Task: estimate the transition-state theory on r2SCAN+rVV10 result for the reaction GeH3C4H9(g) → GeH2C4H9* + H* (dissociative adsorption) at the two atoms of one dimer (bare Si and bare Si) on otherwise H-covered Si(001)-2×1 (2.36 nm² cell) (remark: this method missed its lab check on barriers).
Answer: log10 of the rate constant of crossing the barrier in s⁻¹ (from the adsorbed state, 400 °C) 10.5, log10 of the rate constant of crossing the barrier in s⁻¹ (from the adsorbed state, 600 °C) 10.9, log10 of the rate constant of crossing the barrier in s⁻¹ (from the adsorbed state, 800 °C) 11.1 and log10 of the rate constant of crossing the barrier in s⁻¹ (from the adsorbed state, 1000 °C) 11.3